First-principles data

Formula	System	Functional	Remark	Result
amorphous In-Ga-Zn-O (In:Ga:Zn = 2:1:3)	Zn atom (bonded to 4 O; 2.47 Å from the defect) at interstitial H (charge -1; as a hydroxyl; nearest metals Zn at 2.5 Å, In at 2.7 Å, Zn at 2.7 Å, Zn at 2.8 Å and In at 3.1 Å)	r2SCAN	such values missed their lab check; a learned potential made the glass; metals trap two of the electrons, and in HSE06 such forms are almost never as stable as charge +1; includes a lasting rearrangement of the glass	⁶⁷Zn quadrupolar coupling constant C_Q -30.6 MHz; asymmetry parameter η of the electric field gradient tensor 0.70
Cl-terminated Si(100)-(2×1) (one Cl per dimer atom)	etch step (*Si)2(*SiCl)SiCl + ClF3(g) → (*Si)2SiClF + *SiCl(ClF2) (ClF3 breaking the Si-Si dimer bond), computational cell spanning 1.18 nm² in the surface plane	RPBE//r²SCAN+rVV10	not checked against measurements	ΔE_ads prior to reaction (< 0 when bound) 0.54 eV; energy of reaction (infinitely separated reactants to product) -0.15 eV; reaction energy at the most favourable site found (product relative to separated reactants) -2.00 eV
InGaZnO4 quenched into the amorphous state at 3 K ps⁻¹	O atom (bonded to 2 In and 1 Ga; to 2 In, 1 Ga and 1 Zn without the defect; 3.45 Å from the defect) at interstitial H (charge +1; as a hydroxyl; nearest metals Zn at 2.3 Å, Zn at 2.4 Å, Zn at 2.5 Å, Ga at 2.6 Å and In at 2.9 Å)	HSE06 on r²SCAN geometries	such values missed their lab check; a learned potential made the glass; includes a lasting rearrangement of the glass	¹⁷O NMR quadrupolar coupling parameter C_Q -4.81 MHz
amorphous In-Ga-Zn oxide (In:Ga:Zn = 3:1:1)	O atom (bonded to 1 In and 2 Ga; 3.79 Å from the defect) at interstitial H (charge +1; as a hydroxyl; nearest metals Zn at 2.3 Å, Zn at 2.5 Å, In at 2.6 Å, In at 2.8 Å and In at 2.8 Å)	LAK on r²SCAN geometries	such values missed their lab check; a learned potential made the glass; includes a lasting rearrangement of the glass	¹⁷O NMR quadrupolar coupling parameter C_Q 5.10 MHz